First-principles data

| Crystal | Case | Functional | Remark | Closest bonding distance of adsorbate Al to surface W [Å] | Closest bonding distance of adsorbate Cl to surface W [Å] | Closest bonding distance of adsorbate C to surface W [Å] | Largest-magnitude change in Al-Cl bond length on adsorption (signed) [Å] | Largest-magnitude change in Al-C bond length on adsorption (signed) [Å] | Largest-magnitude change in C-H bond length on adsorption (signed) [Å] |
|---|---|---|---|---|---|---|---|---|---|
| bare W(110) with adsorbed AlMe2Cl | non-dissociative adsorption, θ = 0.88 nm⁻² | r²SCAN+rVV10 | at best metastable, as a reacted form is lower in r2SCAN+rVV10 | 2.74 | 2.53 | 2.51 | 0.217 | 0.101 | 0.016 |